First-principles data

tetragonal IrSiO4 [P-421m]
functional: DFT (PBE)
volume per atom: 9.5 Å^3/atom